Q: What does B3LYP-D4/C-PCM give for the third transition state in the aqueous cleavage of the Si-O bond of Si(CH3)(OH)2-OH (a cluster model of a low-k organosilicate) by HF (3 further explicit waters, etchant at 1 mol/L, associative path; at this point: Si-O breaks)?
A: The Si–O(leaving group) distance is 2.275 angstrom and the imaginary frequency (absolute value) is 130 cm^-1.